DFT results

Mo3Si4C7 (R3m, no. 160) by r2SCAN => a 3.104 Å, cell parameter along the c axis 57.21 Å